{"formula": "tetragonal ZnSiSb₂", "sg": "#122", "case": "carriers: holes", "xc": "a thermal average over PBEsol's bands (fitted to HSE06's, with spin-orbit coupling)", "valence-band conductivity effective mass based on HSE06 bands [m0]": 0.308}